First-principles data

GaInO4Zn [P2/m], Mg-for-Zn substitution next to a vacancy on the Zn sublattice, Ga and Zn ordered in rows, charge -1, spin 1/2, about C1 symmetry, nucleus: Ga with 4 O at 1.82 to 1.89 Å, 2.39 Å from the atom with the most spin
functional: hybrid DFT (HSE06)
remark: this charge is never the stable one; the isotropic part lacks core polarization
smallest-magnitude principal value of the ⁶⁹Ga hyperfine tensor: -54.6 MHz
⁶⁹Ga principal hyperfine coupling constant (second largest in magnitude): -57.2 MHz
principal value of A(⁶⁹Ga) with the greatest magnitude: -58.5 MHz

β-Ga2O3 [C2/m], vacancy of Ga, charge -2, spin 1/2, on the Ga site with 4 O at a mean 1.84 Å, about Cs symmetry, nucleus: Ga with 6 O at 1.91 to 2.11 Å, 1.98 Å from the atom with the most spin, mean of 2 alike
functional: hybrid DFT (HSE06)
remark: the state is in doubt; the isotropic part lacks core polarization
smallest-magnitude principal value of the ⁶⁹Ga hyperfine tensor: -83.0 MHz
⁶⁹Ga principal hyperfine coupling constant (second largest in magnitude): -83.5 MHz
principal value of A(⁶⁹Ga) with the greatest magnitude: -85.3 MHz

wurtzite GaN [P6_3mc], Co-for-Ga substitution, charge -1, spin 3/2, about C3v symmetry, nucleus: Ga with 4 N at 1.91 to 1.96 Å, 3.18 Å from the atom with the most spin, mean of 6 alike
functional: hybrid DFT (HSE06)
remark: the isotropic part lacks core polarization
smallest-magnitude principal value of the ⁶⁹Ga hyperfine tensor: 1.75 MHz
⁶⁹Ga principal hyperfine coupling constant (second largest in magnitude): 2.78 MHz
principal value of A(⁶⁹Ga) with the greatest magnitude: 3.54 MHz

zincblende AsGa, As self-interstitial, charge 0, spin 1/2, about Cs symmetry, nucleus: Ga with 5 As at 2.44 to 2.72 Å, 2.72 Å from the atom with the most spin, mean of 2 alike
functional: hybrid DFT (HSE06)
remark: the isotropic part lacks core polarization
smallest-magnitude principal value of the ⁶⁹Ga hyperfine tensor: -81.8 MHz
⁶⁹Ga principal hyperfine coupling constant (second largest in magnitude): -82.8 MHz
principal value of A(⁶⁹Ga) with the greatest magnitude: -93.0 MHz